First-principles data

| Compound | Method | Remark | Reaction energy (electronic) [eV] | Gibbs free energy of reaction at 200 °C and 1 bar partial pressure of each gas [eV] | Gibbs free energy of reaction at 300 °C and 1 bar partial pressure of each gas [eV] | Gibbs free energy of reaction at 400 °C and 1 bar partial pressure of each gas [eV] |
|---|---|---|---|---|---|---|
| reaction Rh(CH2CHCH2)(CO)2(g) + 5/2 HCHO(g) → Rh(s) + CH3CHCH2(g) + 9/2 CO(g) + 2 H2(g) | optB88-vdW//rev-vdW-DF2 | this method missed its lab check, putting depositions too far uphill | 1.54 | -1.44 | -1.97 | -2.50 |
| the reaction RuOF4(g) + 3 CO(g) → Ru(s) + 2 CF2O(g) + CO2(g) | RPBE//rev-vdW-DF2 | this method missed its lab check, putting depositions too far uphill | -4.74 | -3.66 | -3.47 | -3.28 |